- Ti2N2O (space group Cmc2_1), -3% biaxial strain in the (100) plane: GGA-PBEsol energy difference ΔE with respect to the unstrained lattice 10.10 meV per atom, average in-plane stress (tensile positive) -2.865 GPa
- AuMgF3 (space group Pm-3m): GGA-PBEsol lowest optical phonon frequency at Γ (imaginary shown as negative) 61.42 cm^-1
- CaCl2, sheet, +2.4% biaxial strain in its plane: r2SCAN meta-GGA CBM depth below vacuum 1.99 eV
- LuSiGeNbO8 (space group I-4m2): GGA-PBE reciprocal of the direction-averaged inverse hole effective mass 4.610 m_0
- m-Ni4B3, +2% biaxial strain in the (001) plane: DFT-LDA mean density of states in a window of roughly ±0.4 eV centred on EF 0.433 states/eV per atom, energy difference ΔE with respect to the unstrained lattice 9.396 meV per atom, average in-plane stress (tensile positive) 9.030 GPa
- NbK2Cl3Br3 (space group R3m): MACE-MPA-0 (machine-learned potential) volume per atom 32.1 Å³ per atom
- SnHfSr2O6 (space group Fm-3m), at 6 GPa: PBE0@PBE calculated band gap 6.62 eV
- cubic perovskite TiPbO3, started as Pmmm: r2SCAN meta-GGA (remark: doubtful: it includes the strain energy of another functional's geometry) E_form -2.50 eV atom⁻¹ [expt.: TiPbO3 (P4mm): formation enthalpy = -1195 kJ/mol (298 K)]
- CuPt-ordered GaInSb2: GGA-PBEsol bulk modulus B 46 GPa
- Si11GeN16 (space group P1): SevenNet-l3i5+D3(BJ) (machine-learned potential) GH 124.0 GPa, VRH-averaged elastic modulus E 312.9 GPa, Hill-averaged Poisson ratio 0.261, polycrystalline P-wave velocity 10.66 km/s, transverse acoustic velocity vT in polycrystalline form 6.056 km/s, Debye temperature from elastic wave velocities 911.9 K
- Fe2CoNi (space group P4/mmm): rSCAN (remark: doubtful) average band velocity magnitude at EF 2.915 10⁵ m/s
- Ga2NAs (space group P3m1), on the lattice of Ga2NP: WC mean density of states in a window of roughly ±0.2 eV centred on EF 0.123 states/eV per atom